Computed values

monoclinic hafnium dioxide, Sc on the Hf site neighboring Y on the Hf site, charge -1, spin 1/2, about C1 symmetry, nucleus: Sc with 7 O at 2.06 to 2.26 Å, part of the defect, 2.15 Å from the atom with the most spin by DD-PBE0 on HSE06 geometries (remark: this charge is never the stable one) → net spin within the atom's Voronoi cell -0.011 electrons
4H-SiC (P63mc), B on C's site next to vanadium (V, which isn't a vacancy) on Si's site, 4H polytype, charge -1, spin 1/2, on the quasi-cubic site of C and the quasi-cubic site of Si, about Cs symmetry, nucleus: V with 3 C at 1.97 to 1.98 Å and 1 B at 2.00 Å, part of the defect and with the most spin by DD-PBE0 on HSE06 geometries (remark: a mean over unlike nuclei or directions; sensitive to the k-mesh) → net spin within the atom's Voronoi cell 0.964 electrons